Calculated properties

[r²SCAN] BeZnGe2As4 [No. 82]: density = 5.11 g/cm³, cohesive energy = 3.29 eV/atom
[r²SCAN] rock-salt lanthanum monotelluride [No. 225]: density = 6.46 g/cm³, energy above competing phases = -105 meV/atom, cohesive energy = 4.94 eV/atom, states at Fermi level = 0.71 per eV per atom; vs experiment: density = 6.68 g/cm³ (cubic, theoretical density)
[r²SCAN] InZr3N2 [P63/mmc]: density = 7.39 g/cm³, energy above competing phases = 26 meV/atom, cohesive energy = 6.28 eV/atom, states at Fermi level = 0.48 per eV per atom
[r²SCAN] Ir2B [P63/mmc]: density = 18.48 g/cm³, energy above competing phases = 47 meV/atom, cohesive energy = 6.97 eV/atom, states at Fermi level = 0.60 per eV per atom
[r²SCAN] 312 MAX phase Ti3SnC2: density = 5.97 g/cm³, energy above competing phases = -16 meV/atom, cohesive energy = 6.32 eV/atom, states at Fermi level = 0.33 per eV per atom; vs experiment: density = 5.95 g/cm³ (theoretical density from lattice parameters)
[r²SCAN] Pt3Si [No. 62]: density = 17.17 g/cm³, energy above competing phases = 72 meV/atom, cohesive energy = 5.96 eV/atom, states at Fermi level = 0.23 per eV per atom; vs experiment: density = 17.19 g/cm³ (β, CFe3 type)
[r²SCAN] Hf3Rh2In3 [No. 189]: density = 11.50 g/cm³, energy above competing phases = -31 meV/atom, cohesive energy = 5.29 eV/atom, states at Fermi level = 0.38 per eV per atom
[r²SCAN] Mg5Ni9P7 [No. 174]: density = 5.36 g/cm³, energy above competing phases = 3 meV/atom, cohesive energy = 4.17 eV/atom, states at Fermi level = 0.48 per eV per atom
[r²SCAN] monoclinic aluminium niobate: density = 4.33 g/cm³, energy above competing phases = -27 meV/atom, cohesive energy = 6.66 eV/atom
[r²SCAN] YTaN2 [Pnma]: density = 9.86 g/cm³, energy above competing phases = 26 meV/atom, cohesive energy = 7.05 eV/atom, states at Fermi level = 0.10 per eV per atom
[r²SCAN] CdSc2O4 [No. 62]: density = 5.00 g/cm³, energy above competing phases = 111 meV/atom, cohesive energy = 5.93 eV/atom
[r²SCAN] InTi4N3 [P63/mmc]: density = 6.12 g/cm³, energy above competing phases = -14 meV/atom, cohesive energy = 6.03 eV/atom, states at Fermi level = 0.23 per eV per atom